Calculated properties

Within HSE06-D3(BJ)//r²SCAN+rVV10, the etch step (*C)3SiF + F(g) → (*C)2SiF2 + *C• (F• breaking the Si-C back bond, from the Si side) on 4H-SiC(0001) fully terminated with F, one per surface Si atom (A = 0.98 nm² per surface cell) (remark: this method missed its lab check on barriers; on the hexagonally stacked one of this polytype's two terraces; semilocal DFT tends to lower or remove radicals' barriers) is found to have a forward activation barrier starting from the adsorbed reactant of 0.79 eV, a relative energy of the transition state, with the separated reactants as zero of 0.75 eV and a reverse reaction barrier of 1.86 eV. Within RPBE//r²SCAN+rVV10, the etch step (*O)2Si(OH)2 + H2O(g) + H2O(g) → (*O)Si(OH)3 + *OH + H2O(g) (H2O breaking the Si-O back bond, with a second H2O as the proton's relay; once the site has reacted with 1 H2O) on amorphous Si₂N₂O with surface concentrations [NH₂] = 1.7 nm⁻², [OH] = 3.4 nm⁻² and [NH] = 3.4 nm⁻² (initial d(Si-O) = 1.61, 1.62, 1.64, 1.65 Å at the reacting Si, 1.65 Å bond broken, cell area 1.18 nm²) (remark: r2SCAN+rVV10 missed its lab check on barriers; a higher saddle may lie on the way; its edge-sharing tetrahedra may be unusually reactive; one patch of a glass that a learned potential made; one site of one small amorphous model; the reference surface relaxed to a lower form; the surface is metastable, as it has a lower form) is found to have an E(TS) − E(adsorbed reactants) of 1.74 eV, a transition-state energy minus the sum of the isolated reactant energies of 0.72 eV and an activation energy of the reverse reaction starting from the adsorbed products of 1.39 eV. Within r²SCAN+rVV10, the reaction H(g) + SiH3* → SiH2* + H2(g) (abstraction by a radical) at a surface C atom on diamond(001)-2x1, H-covered except at the site (H bonded to a neighbouring C, A = 1.01 nm² per cell) (remark: this method missed its lab check on barriers; no saddle was found) is found to have an activation barrier from the start of the path of 0.00 eV and an energetic span of the reaction path, desorption included (largest rise from any state to a later one) of 0.04 eV. The reaction Al(CH3)3(g) → Al(CH3)2* + CH3* (dissociative adsorption; Al(CH3)2 goes to the Ge rest atom and CH3 to the Ge adatom) at an adatom and the nearest rest atom (bare Ge and bare Ge) on 2×2 adatom structure of clean Ge(111) (lateral cell area of 1.66 nm²) was studied in r²SCAN+rVV10 (remark: this method missed its lab check on barriers), where its surface reaction barrier from the adsorbed reactant, E_act equals 0.36 eV, its ΔE‡ measured from the infinitely separated reactants equals -0.61 eV and its Ea,rev equals 0.64 eV. The reaction Si-N + HCl → Si-Cl + H-N of one molecule with one Si-N bond in Si₄O₅N₂ in non-crystalline form (at the bond giving the lowest saddle point located) was studied in PBE0-D3(BJ) on r²SCAN+rVV10 geometries (remark: barely checked against measurements; a learned potential made the glass; probably about 0.2 eV too low, to judge by coupled cluster on molecules; the attacked bond doesn't fully break), where its ETS − E(lowest state of the molecule beside the bond) equals 0.06 eV. Within ωB97M-V//r²SCAN+rVV10, the reaction O-SiHCl2* + O3 → O-SiCl2(OOOH)* (oxidant's insertion; following O-H* + SiHCl3 → O-SiHCl2* + HCl; the grafted Si is bonded to one O of the surface) on hydroxylated α-cristobalite SiO₂(101) with 4.9 single silanols per nm² (lateral cell area of 1.63 nm²) (remark: not checked against measurements; one determinant describes ozone poorly) is found to have a surface reaction barrier from the adsorbed reactant, E_act of 0.81 eV, a ΔE‡ measured from the infinitely separated reactants of 0.54 eV, an Ea,rev of 4.33 eV and an overall energy barrier (largest rise from any state to a later one) of 0.81 eV. Within r²SCAN+rVV10, the reaction CH3* + H* → CH4(g) (recombinative desorption) at two neighbouring top atoms (Ga-CH3 and Ga-H) on otherwise H-covered Al0.5Ga0.5N(0001) (H on three top atoms in four, 1.02 nm² cell) (remark: this method missed its lab check on barriers; one random arrangement of the alloy) is found to have an activation energy of 2.41 eV and a reverse barrier height measured from the adsorbed product state of 0.39 eV. Within ωB97M-V//r²SCAN+rVV10 with a CCSD(T) cluster correction, the reaction N-H* + SiHCl3 → N-SiHCl2* + HCl (first ligand exchange) on (0001) surface of β-Si₃N₄ covered by 6.0 NH₂ and 6.0 NH per nm² (lateral cell area of 1.50 nm²) (remark: r2SCAN+rVV10 missed its lab check on barriers; a lower path may exist) is found to have a surface reaction barrier from the adsorbed reactant, E_act of 0.60 eV, a ΔE‡ measured from the infinitely separated reactants of -0.09 eV, a reverse reaction barrier relative to the adsorbed product state of 0.67 eV and an energetic span of the reaction path, desorption included (largest rise from any state to a later one) of 0.60 eV.